* Na4FeOF4 (space group P21/m, #11): r2SCAN+U net magnetic moment 0.0 μB per atom
* Li10Pb2O7 (space group C2/m, #12): r2SCAN meta-GGA net magnetic moment 0.0 μB per atom
* RbMnBr3 (space group Pm-3m): r2SCAN+U+rVV10 net magnetic moment 0.0 μB per atom
* BaSr3NiO5 (space group R3m, #160): r2SCAN+U net magnetic moment 0.2 μB per atom
* LaPtAl (space group P-62m, #189): r2SCAN meta-GGA net magnetic moment 0.0 μB per atom
* CaOs2Si2 (space group I4/mmm): r2SCAN+rVV10 net magnetic moment 0.0 μB per atom
* NaBeAlF6 (space group F-43m): r2SCAN meta-GGA net magnetic moment 0.0 μB per atom
* Pr3Ni3Bi4 (space group I-43d, #220): r2SCAN meta-GGA (remark: 4f moments left out) net magnetic moment 0.0 μB per atom
* scheelite-type lead tungsten oxide: GGA-PBE net magnetic moment 0.0 μB per atom
* Na2InAlTe4 (space group I-4, #82): r2SCAN meta-GGA net magnetic moment 0.0 μB per atom
* ZrRh7 (space group Fm-3m, #225): r2SCAN meta-GGA net magnetic moment 0.0 μB per atom
* Rb2Sn2O5 (space group C2/m, #12): r2SCAN+rVV10 net magnetic moment 0.0 μB per atom
* yttrium orthoborate (space group Cmcm, #63): r2SCAN+U net magnetic moment 0.0 μB per atom
* AgAuI2 (space group P3221, #154): r2SCAN+rVV10 net magnetic moment 0.0 μB per atom
* Be6B2O9 (space group C2, #5): r2SCAN meta-GGA net magnetic moment 0.0 μB per atom
* IrTeBr (space group Pmn21): r2SCAN+rVV10 net magnetic moment 0.0 μB per atom
* Ta4PtSi (space group P4/mcc, #124): GGA-PBE net magnetic moment 0.0 μB per atom
* NaNi3CoO5 (space group P2/m, #10): r2SCAN meta-GGA net magnetic moment 0.0 μB per atom
* Na5InSe4 (space group I222, #23): r2SCAN+rVV10 net magnetic moment 0.0 μB per atom
* Ti2TaC2 (space group C2/m): GGA-PBE net magnetic moment 0.0 μB per atom
* Ruddlesden–Popper Ba3Sn2O7: HSEsol net magnetic moment 0.0 μB per atom
* NaWF6 (space group Immm, #71): r2SCAN+U (remark: the magnetic order is undecided) net magnetic moment 0.1 μB per atom
* Th3Fe4Si4 (space group I4/mmm): r2SCAN meta-GGA net magnetic moment 0.0 μB per atom
* Rb3SiF7 (space group P4/mbm, #127): PBE0 net magnetic moment 0.0 μB per atom
* hexagonal CoNiP (space group P-62m): GGA-PBE net magnetic moment 0.0 μB per atom
* Zr2N (space group P42/mnm, #136): r2SCAN meta-GGA net magnetic moment 0.0 μB per atom
* NiB2S2 (space group P-3m1, #164): GGA-PBE net magnetic moment 0.0 μB per atom
* SrPt (space group Fd-3m, #227): r2SCAN meta-GGA net magnetic moment 0.0 μB per atom
* FeNiGa (space group P63/mmc, #194): GGA-PBE net magnetic moment 0.9 μB per atom
* PtICl (space group Pc, #7): r2SCAN+D4 net magnetic moment 0.0 μB per atom
* D019 WIr3 (space group P63/mmc, #194): r2SCAN meta-GGA net magnetic moment 0.0 μB per atom
* lead monosulfide (space group Ima2, #46): GGA-PBE net magnetic moment 0.0 μB per atom